Relaxed structures from a DFT study of SiH2I adsorbed on Si-terminated C54-TiSi2(111) precovered with 1.7 C6H6 per nm²

They can include metastable forms and reference structures, such as a clean host or a free molecule. Learned potentials proposed many of the starting structures, and made any amorphous part.

A slab (C18H20ISi65Ti32), relaxed in rev-vdW-DF2 with the first 40 atoms held:
136
Lattice="13.9682 0 0 -5.9337 13.0041 0 0 0 25" pbc="T T F"
Si 10.981 0.555 6
Si 1.509 2.181 6
Si 6.006 3.806 6
Si 10.502 5.432 6
Si 1.03 7.057 6
Si 5.526 8.683 6
Si -3.946 10.308 6
Si 0.551 11.934 6
Si 8.08 1.548 6.934
Si -1.392 3.174 6.934
Si 3.104 4.799 6.934
Si 7.601 6.425 6.934
Si -1.871 8.05 6.934
Si 2.625 9.676 6.934
Si 7.122 11.301 6.934
Si -2.35 12.927 6.934
Ti 13.449 0.798 7.256
Ti 3.977 2.423 7.256
Ti 8.473 4.049 7.256
Ti -0.999 5.674 7.256
Ti 3.498 7.3 7.256
Ti 7.994 8.925 7.256
Ti -1.478 10.551 7.256
Ti 3.019 12.176 7.256
Ti 6.051 0.165 8.19
Ti 10.548 1.791 8.19
Ti 1.076 3.416 8.19
Ti 5.572 5.042 8.19
Ti 10.068 6.667 8.19
Ti 0.597 8.293 8.19
Ti 5.093 9.918 8.19
Ti -4.379 11.544 8.19
Si 1.948 1.04 8.512
Si 6.445 2.666 8.512
Si 10.941 4.291 8.512
Si 1.469 5.917 8.512
Si 5.965 7.542 8.512
Si -3.506 9.168 8.512
Si 0.99 10.793 8.512
Si 5.486 12.419 8.512
Si -1.446 6.985 9.447
Si 8.503 0.452 9.455
Si 13.001 2.082 9.46
Si 3.528 3.708 9.454
Si 8.025 5.335 9.454
Si 3.056 8.58 9.456
Si 7.547 10.213 9.454
Si -1.929 11.84 9.452
Si 4.343 1.295 9.733
Si 8.818 2.921 9.719
Si 3.857 6.17 9.734
Si 8.356 7.801 9.739
Si -1.116 9.438 9.736
Si 3.375 11.048 9.736
Si 7.88 12.676 9.731
Si -0.659 4.575 9.755
Si 10.914 0.666 10.54
Si 1.482 2.275 10.507
Si 5.923 3.921 10.528
Si 10.46 5.556 10.51
Si 0.954 7.165 10.526
Si 5.466 8.797 10.546
Si -4.011 10.417 10.541
Si 0.477 12.05 10.546
Ti 6.812 1.536 11.127
Ti 11.297 3.15 11.114
Ti 6.326 6.405 11.128
Ti 1.367 9.661 11.137
Ti 5.856 11.287 11.135
Ti -3.61 12.908 11.145
Ti 1.839 4.771 11.156
Ti -3.131 8.032 11.159
Ti 13.365 0.924 11.896
Ti 3.909 2.568 11.879
Ti 8.374 4.182 11.889
Ti 3.454 7.446 11.884
Ti 7.905 9.07 11.893
Ti -1.575 10.708 11.898
Ti 2.927 12.312 11.9
Ti -1.079 5.851 11.995
Si 9.198 1.841 12.227
Si 8.227 11.594 12.234
Si 4.704 0.23 12.285
Si 4.203 5.102 12.286
Si 8.671 6.745 12.284
Si -0.751 8.387 12.258
Si 3.74 9.983 12.268
Si -0.347 3.438 12.359
Si 10.511 5.328 12.836
Si 11.068 0.459 12.905
Si 1.608 2.112 12.861
Si 6.087 3.72 12.886
Si 1.173 7.056 12.867
Si 5.625 8.596 12.912
Si -3.869 10.216 12.903
Si 0.641 11.825 12.912
H -1.074 6.008 14.043
Si -0.776 4.526 14.394
H 12.055 4.099 15.267
H 7.35 10.438 15.322
H 7.763 1.003 15.404
H 9.632 2.639 15.546
H -4.961 12.286 15.532
C 7.556 2.049 15.646
C 7.023 11.433 15.632
C 8.605 2.969 15.718
H -1.045 7.821 15.696
C 7.951 12.471 15.748
H 5.414 1.766 15.756
C 6.241 2.476 15.837
H 1.339 8.523 15.771
H 4.946 10.863 15.783
I 1.185 4.777 15.93
C -0.791 8.87 15.865
C 0.548 9.263 15.912
C 5.673 11.672 15.89
C 8.339 4.313 15.992
H 9.16 5.031 16.043
H -2.852 9.502 16.012
C -1.805 9.814 16.045
C 13.466 0.741 16.138
C 5.974 3.823 16.11
C 0.872 10.602 16.141
H 0.224 1.551 16.236
H 4.944 4.157 16.25
C 7.025 4.74 16.19
H 1.92 10.911 16.182
C -1.481 11.152 16.282
C -0.143 11.545 16.333
C 5.252 12.947 16.28
C 12.117 0.977 16.41
H 6.816 5.793 16.394
H -2.273 11.889 16.429
H 10.13 0.129 16.494
H 0.112 12.586 16.535
H 11.791 1.97 16.727

A slab (C18H20ISi65Ti32), relaxed in rev-vdW-DF2 with the first 40 atoms held:
136
Lattice="13.9682 0 0 -5.9337 13.0041 0 0 0 25" pbc="T T F"
Si 10.981 0.555 6
Si 1.509 2.181 6
Si 6.006 3.806 6
Si 10.502 5.432 6
Si 1.03 7.057 6
Si 5.526 8.683 6
Si -3.946 10.308 6
Si 0.551 11.934 6
Si 8.08 1.548 6.934
Si -1.392 3.174 6.934
Si 3.104 4.799 6.934
Si 7.601 6.425 6.934
Si -1.871 8.05 6.934
Si 2.625 9.676 6.934
Si 7.122 11.301 6.934
Si -2.35 12.927 6.934
Ti 13.449 0.798 7.256
Ti 3.977 2.423 7.256
Ti 8.473 4.049 7.256
Ti -0.999 5.674 7.256
Ti 3.498 7.3 7.256
Ti 7.994 8.925 7.256
Ti -1.478 10.551 7.256
Ti 3.019 12.176 7.256
Ti 6.051 0.165 8.19
Ti 10.548 1.791 8.19
Ti 1.076 3.416 8.19
Ti 5.572 5.042 8.19
Ti 10.068 6.667 8.19
Ti 0.597 8.293 8.19
Ti 5.093 9.918 8.19
Ti -4.379 11.544 8.19
Si 1.948 1.04 8.512
Si 6.445 2.666 8.512
Si 10.941 4.291 8.512
Si 1.469 5.917 8.512
Si 5.965 7.542 8.512
Si -3.506 9.168 8.512
Si 0.99 10.793 8.512
Si 5.486 12.419 8.512
Si 13.002 2.1 9.441
Si -1.925 11.833 9.45
Si 8.499 0.454 9.455
Si 3.531 3.705 9.458
Si 8.025 5.332 9.454
Si -1.447 6.961 9.457
Si 3.05 8.582 9.457
Si 7.547 10.206 9.454
Si 4.336 1.295 9.741
Si 8.832 2.918 9.732
Si -0.636 4.556 9.734
Si 3.859 6.169 9.736
Si 8.358 7.798 9.743
Si -1.113 9.418 9.736
Si 3.368 11.05 9.726
Si 7.863 12.679 9.73
Si 10.924 0.676 10.54
Si 5.936 3.914 10.537
Si 10.427 5.548 10.527
Si 0.963 7.171 10.543
Si 5.461 8.779 10.548
Si -4.002 10.4 10.532
Si 0.465 12.051 10.531
Si 1.448 2.293 10.557
Ti 6.816 1.527 11.141
Ti 11.313 3.162 11.143
Ti 1.844 4.784 11.135
Ti 6.337 6.399 11.138
Ti 1.359 9.664 11.133
Ti 5.84 11.271 11.092
Ti -3.611 12.892 11.125
Ti -3.13 8.024 11.151
Ti 13.368 0.919 11.94
Ti 3.895 2.556 11.911
Ti 8.391 4.184 11.89
Ti -1.081 5.808 11.909
Ti 3.423 7.435 11.894
Ti 7.917 9.064 11.905
Ti -1.562 10.687 11.884
Ti 2.932 12.306 11.904
Si -0.25 3.463 12.235
Si 3.744 9.966 12.238
Si 4.69 0.217 12.287
Si 9.202 1.845 12.267
Si 4.221 5.091 12.272
Si 8.703 6.72 12.278
Si -0.757 8.35 12.277
Si 8.195 11.601 12.253
Si 11.057 0.421 12.885
Si 1.604 2.006 12.931
Si 6.099 3.714 12.899
Si 10.58 5.335 12.884
Si 1.13 6.972 12.901
Si 5.626 8.588 12.91
Si -3.867 10.286 12.904
Si 0.635 11.826 12.889
Si 13.345 0.2 14.468
H 6.662 12.005 14.995
H 12.947 1.318 15.396
H 3.979 6.713 15.445
H 2.31 4.864 15.505
H 1.937 8.931 15.607
C 3.364 4.657 15.712
C 4.3 5.693 15.67
H 4.046 10.258 15.691
I -4.252 12.772 15.667
H 0.043 5.693 15.842
H -1.219 7.838 15.821
C 1.898 10.014 15.754
H -0.263 10.084 15.843
C 3.079 10.757 15.795
C 5.65 5.425 15.906
C -1.048 5.684 15.896
H 6.383 6.234 15.859
C -1.756 6.889 15.891
C 0.665 10.658 15.882
H 3.04 2.542 16.032
C 3.772 3.353 16
H -1.178 3.527 15.977
C -1.731 4.469 15.976
C 10.842 4.459 16.046
C 10.134 5.666 16.04
C 10.819 6.882 15.966
H 10.264 7.824 15.954
C 3.028 12.142 15.97
H 3.956 12.718 16.005
H 10.305 3.509 16.097
H 9.042 5.662 16.09
C 0.613 12.046 16.056
H -0.355 12.544 16.15
C 1.797 12.787 16.101
H 7.693 0.867 16.226
C 5.121 3.084 16.238
C 6.061 4.118 16.186
H 7.117 3.907 16.372
H 5.441 2.065 16.465

A slab (C18H20ISi65Ti32), relaxed in rev-vdW-DF2 with the first 40 atoms held:
136
Lattice="13.9682 0 0 -5.9337 13.0041 0 0 0 25" pbc="T T F"
Si 10.981 0.555 6
Si 1.509 2.181 6
Si 6.006 3.806 6
Si 10.502 5.432 6
Si 1.03 7.057 6
Si 5.526 8.683 6
Si -3.946 10.308 6
Si 0.551 11.934 6
Si 8.08 1.548 6.934
Si -1.392 3.174 6.934
Si 3.104 4.799 6.934
Si 7.601 6.425 6.934
Si -1.871 8.05 6.934
Si 2.625 9.676 6.934
Si 7.122 11.301 6.934
Si -2.35 12.927 6.934
Ti 13.449 0.798 7.256
Ti 3.977 2.423 7.256
Ti 8.473 4.049 7.256
Ti -0.999 5.674 7.256
Ti 3.498 7.3 7.256
Ti 7.994 8.925 7.256
Ti -1.478 10.551 7.256
Ti 3.019 12.176 7.256
Ti 6.051 0.165 8.19
Ti 10.548 1.791 8.19
Ti 1.076 3.416 8.19
Ti 5.572 5.042 8.19
Ti 10.068 6.667 8.19
Ti 0.597 8.293 8.19
Ti 5.093 9.918 8.19
Ti -4.379 11.544 8.19
Si 1.948 1.04 8.512
Si 6.445 2.666 8.512
Si 10.941 4.291 8.512
Si 1.469 5.917 8.512
Si 5.965 7.542 8.512
Si -3.506 9.168 8.512
Si 0.99 10.793 8.512
Si 5.486 12.419 8.512
Si -1.446 6.976 9.435
Si 8.504 0.457 9.458
Si 13.002 2.078 9.456
Si 3.529 3.703 9.453
Si 8.021 5.33 9.455
Si 3.053 8.584 9.457
Si 7.545 10.208 9.457
Si -1.925 11.835 9.455
Si 4.341 1.292 9.737
Si 8.828 2.922 9.733
Si -0.644 4.547 9.731
Si 3.854 6.17 9.735
Si 8.354 7.796 9.739
Si -1.114 9.43 9.726
Si 3.38 11.051 9.735
Si 7.879 12.672 9.743
Si 10.915 0.655 10.546
Si 1.449 2.278 10.539
Si 5.924 3.917 10.534
Si 10.45 5.553 10.538
Si 5.462 8.792 10.547
Si -4.021 10.422 10.53
Si 0.481 12.052 10.536
Si 0.957 7.181 10.56
Ti 6.814 1.532 11.137
Ti 11.3 3.144 11.107
Ti 1.838 4.775 11.127
Ti 6.335 6.4 11.136
Ti -3.129 8.039 11.145
Ti 1.363 9.667 11.123
Ti 5.862 11.28 11.146
Ti -3.608 12.901 11.149
Ti 13.37 0.937 11.902
Ti 3.897 2.555 11.891
Ti 8.382 4.178 11.91
Ti -1.081 5.801 11.925
Ti 3.399 7.428 11.901
Ti 7.914 9.062 11.905
Ti -1.554 10.675 11.893
Ti 2.937 12.309 11.905
Si -0.698 8.329 12.24
Si 3.743 9.963 12.25
Si 4.7 0.212 12.285
Si 9.191 1.84 12.259
Si -0.314 3.477 12.271
Si 4.208 5.092 12.268
Si 8.726 6.722 12.256
Si 8.238 11.596 12.277
Si 11.078 0.464 12.906
Si 1.589 2.14 12.905
Si 6.085 3.704 12.895
Si 10.571 5.292 12.877
Si 5.609 8.563 12.906
Si -3.849 10.216 12.889
Si 0.643 11.822 12.899
Si 1.132 6.826 12.965
Si -1.188 5.351 14.468
H -1.689 4.097 15.139
H -1.712 6.475 15.327
H 2.68 8.49 15.511
H 0.217 0.151 15.556
H 8.008 6.731 15.586
I 1.223 5.446 15.665
H 5.524 6.568 15.658
C 2.367 9.519 15.701
H 4.378 10.303 15.659
H 6.497 11.407 15.75
C -5.433 12.117 15.746
C 6.138 5.676 15.811
C 7.53 5.767 15.774
H 0.271 9.013 15.783
C 3.318 10.539 15.786
H -3.314 12.538 15.764
H 9.401 4.697 15.932
C 1.012 9.814 15.854
C 7.55 11.133 15.858
C -4.086 11.771 15.868
H 4.434 4.364 16.037
C 5.524 4.438 16.02
C 8.312 4.624 15.958
C 2.918 11.854 16.032
C 7.908 9.806 16.101
C -3.726 10.441 16.105
C 0.61 11.131 16.097
H 3.663 12.651 16.099
C 6.308 3.293 16.198
C 7.701 3.387 16.171
H 7.134 9.04 16.196
C 9.255 9.459 16.227
H -2.673 10.165 16.2
H -0.45 11.366 16.222
C 1.563 12.15 16.19
H 8.315 2.493 16.306
H 7.179 0.173 16.38
H 5.824 2.326 16.356
H 9.542 8.423 16.419

A slab (C18H20ISi65Ti32), relaxed in rev-vdW-DF2 with the first 40 atoms held:
136
Lattice="13.9682 0 0 -5.9337 13.0041 0 0 0 25" pbc="T T F"
Si 10.981 0.555 6
Si 1.509 2.181 6
Si 6.006 3.806 6
Si 10.502 5.432 6
Si 1.03 7.057 6
Si 5.526 8.683 6
Si -3.946 10.308 6
Si 0.551 11.934 6
Si 8.08 1.548 6.934
Si -1.392 3.174 6.934
Si 3.104 4.799 6.934
Si 7.601 6.425 6.934
Si -1.871 8.05 6.934
Si 2.625 9.676 6.934
Si 7.122 11.301 6.934
Si -2.35 12.927 6.934
Ti 13.449 0.798 7.256
Ti 3.977 2.423 7.256
Ti 8.473 4.049 7.256
Ti -0.999 5.674 7.256
Ti 3.498 7.3 7.256
Ti 7.994 8.925 7.256
Ti -1.478 10.551 7.256
Ti 3.019 12.176 7.256
Ti 6.051 0.165 8.19
Ti 10.548 1.791 8.19
Ti 1.076 3.416 8.19
Ti 5.572 5.042 8.19
Ti 10.068 6.667 8.19
Ti 0.597 8.293 8.19
Ti 5.093 9.918 8.19
Ti -4.379 11.544 8.19
Si 1.948 1.04 8.512
Si 6.445 2.666 8.512
Si 10.941 4.291 8.512
Si 1.469 5.917 8.512
Si 5.965 7.542 8.512
Si -3.506 9.168 8.512
Si 0.99 10.793 8.512
Si 5.486 12.419 8.512
Si -1.446 6.975 9.436
Si 8.505 0.457 9.458
Si 13.002 2.078 9.457
Si 3.529 3.703 9.452
Si 8.021 5.331 9.455
Si 3.053 8.584 9.457
Si 7.545 10.208 9.457
Si -1.925 11.834 9.455
Si 4.34 1.291 9.736
Si 8.828 2.922 9.733
Si -0.644 4.547 9.731
Si 3.855 6.17 9.735
Si 8.355 7.796 9.74
Si -1.114 9.43 9.726
Si 3.38 11.051 9.735
Si 7.879 12.673 9.743
Si 10.915 0.655 10.547
Si 1.449 2.277 10.538
Si 5.923 3.918 10.531
Si 10.449 5.553 10.538
Si 5.463 8.792 10.547
Si -4.021 10.422 10.529
Si 0.482 12.052 10.538
Si 0.958 7.18 10.559
Ti 6.814 1.534 11.137
Ti 11.3 3.145 11.107
Ti 1.838 4.774 11.125
Ti 6.335 6.399 11.136
Ti -3.129 8.04 11.145
Ti 1.363 9.666 11.124
Ti 5.862 11.28 11.145
Ti -3.607 12.901 11.148
Ti 13.369 0.938 11.902
Ti 3.896 2.555 11.889
Ti 8.383 4.179 11.91
Ti -1.079 5.8 11.925
Ti 3.401 7.428 11.9
Ti 7.914 9.063 11.906
Ti -1.553 10.676 11.893
Ti 2.937 12.308 11.905
Si -0.7 8.329 12.239
Si 4.701 0.213 12.285
Si 9.192 1.84 12.258
Si -0.314 3.478 12.271
Si 4.207 5.092 12.27
Si 8.725 6.723 12.259
Si 3.744 9.963 12.251
Si 8.238 11.597 12.277
Si 11.078 0.463 12.908
Si 1.589 2.141 12.904
Si 6.084 3.704 12.891
Si 10.574 5.298 12.878
Si 5.609 8.559 12.906
Si -3.847 10.219 12.887
Si 0.645 11.821 12.901
Si 1.134 6.827 12.96
Si -1.168 5.33 14.469
H -1.702 4.085 15.132
H -1.674 6.463 15.328
H 2.709 8.445 15.473
H 0.257 0.13 15.57
I 1.237 5.365 15.66
H 8.022 6.595 15.662
C 2.397 9.47 15.683
H 4.408 10.254 15.662
H 6.517 11.402 15.708
C -5.406 12.091 15.748
C 7.545 5.624 15.811
H 5.537 6.426 15.762
H 0.3 8.965 15.752
C 1.042 9.763 15.839
C 3.349 10.487 15.79
C 7.564 11.116 15.83
H -3.284 12.489 15.803
C 8.331 4.474 15.93
H 9.42 4.548 15.892
C 6.154 5.53 15.864
C -4.065 11.729 15.883
C 5.545 4.282 16.026
C 6.331 3.131 16.138
C 7.724 3.227 16.093
H 4.455 4.206 16.056
H 7.123 9.021 16.124
C 7.905 9.78 16.055
C -3.722 10.39 16.102
C 0.64 11.075 16.107
C 2.949 11.798 16.063
H 3.695 12.591 16.15
H 8.341 2.329 16.173
C 9.247 9.417 16.194
H -2.674 10.102 16.206
H -0.42 11.308 16.234
C 1.594 12.091 16.224
H 5.85 2.157 16.254
H 7.211 0.109 16.439
H 9.521 8.375 16.371
